DFT results

Q: What does HSEsol give for orthorhombic PuSb₂ (space group Cmce, No. 64)?
A: The density of states N(E) averaged over approximately EF ± 0.4 eV is 0.312 states/eV per atom, the spin polarization around the Fermi energy is 1.87 % and the highest spin magnetic moment among all atomic sites is 4.857 Bohr magnetons.

Task: estimate the HSE06 result for a neutral vacant Rh site in tetragonal YRhAu₂ (space group P4/mmm, No. 123) (32-atom supercell, referenced to the pure elements) (remark: doubtful: it includes the strain energy of another functional's geometry).
Answer: defect formation enthalpy ΔHf 1.85 eV

Task: estimate the r²SCAN+D3(BJ)-ATM+SOC result for a neutral vacant Se site (site 2 of 3) in rhombohedral Ca₄MgSe₅ (space group R3̄m, No. 166) (40-atom supercell, referenced to the pure elements) (remark: doubtful: it includes the strain energy of another functional's geometry).
Answer: defect formation enthalpy ΔHf 5.29 eV

Q: What does PBEsol give for Mn substituting for Nb in Nb2Pd9Sb (space group P4/mmm) (1 in 4)?
A: The density of states N(E) averaged over approximately EF ± 0.4 eV is 0.506 states/eV per atom, the spin polarization around the Fermi energy is 0.86 %, the total spin moment ms of the cell is 4.732 Bohr magnetons and the highest spin magnetic moment among all atomic sites is 4.120 Bohr magnetons.

Task: estimate the r²SCAN result for a neutral Ag-on-Y antisite in Ca3Y3AgS8 (space group R-3m) (30-atom cell).
Answer: average outward movement of the atoms coordinating the defect site 0.073 Å and largest displacement of a host atom 0.372 Å

Task: estimate the PBEsol result for Hg2SnGeAsP3 (space group P1).
Answer: formation energy referenced to the I4̄ phases of Hg₂SnGeAs₄ and Hg₂SnGeP₄ 2.569 meV/atom

Task: estimate the HISS+SOC result for tetragonal AlSb(110) (space group P4₂/mnm, No. 136) (13.3 Å thick film) (remark: doubtful: it includes the strain energy of another functional's geometry).
Answer: γ_surf 0.69 J m⁻²

Q: What does HSE06 give for a neutral vacant Zr site (8-fold site) in hexagonal Zr₅In₃ (space group P6₃/mcm, No. 193) (Zr-rich limit, 32-atom supercell) (remark: doubtful: it includes the strain energy of another functional's geometry)?
A: The defect formation enthalpy ΔHf is 2.53 eV.

Q: What does HSE06+D3(BJ) give for orthorhombic W₃ZrS₆Te₂ (space group Imm2, No. 44) (remark: doubtful: it includes the strain energy of another functional's geometry)?
A: The formation energy is -0.86 eV/atom.

Q: What does r²SCAN+SOC give for monoclinic ordered Hf₀.₅Zr₀.₅WC₂ (space group C2/m, No. 12)?
A: The density of states N(E) averaged over approximately EF ± 0.2 eV is 0.279 states/eV per atom.

Task: estimate the PBEsol result for tetragonal BaPt₄In₆ (space group I4̄2m, No. 121).
Answer: elastic constant C33 186.6 GPa, elastic constant C44 51.07 GPa, Hill-averaged Poisson ratio 0.286, longitudinal wave velocity of the polycrystalline aggregate 3.962 km/s, vt (polycrystal) 2.168 km/s and ΘD (elastic) 254.9 K

Q: What does HSE06 give for a Ge-for-Ga substitution (site 3 of 4) in orthorhombic ordered GaAs₀.₅Sb₀.₅ (space group Pmn2₁, No. 31) (1 of 16 replaced) (remark: doubtful)?
A: The energy of substitution is 1.49 eV.

Q: What does r²SCAN give for tetragonal SrMnGe(100) (space group P4/nmm, No. 129) (6.0 Å thick film)?
A: The density of states N(E) averaged over approximately EF ± 0.2 eV is 0.445 states/eV per atom, the spin polarization around the Fermi energy is 20.81 % and the highest spin magnetic moment among all atomic sites is 3.004 Bohr magnetons.

Task: estimate the HSE06 result for B substituting for Zn in ZnO2 (space group Pa-3) (1 in 8).
Answer: energy of substitution 0.62 eV

Q: What does WC give for orthorhombic BaBi₅(100) (space group Immm, No. 71) (5.1 Å thick film)?
A: The workfunction is 3.73 eV.

Task: estimate the HSE06 result for triclinic Mg₂Al₄Ti₂SO₁₁ (space group P1, No. 1) (closely spaced dopants) (remark: doubtful: the cells may differ in a second way, such as a distortion that only some of them made, so their differences needn't come from the stated change).
Answer: calculated largest gap near EF 3.353 eV and calculated energy gap between occupied and unoccupied states 3.353 eV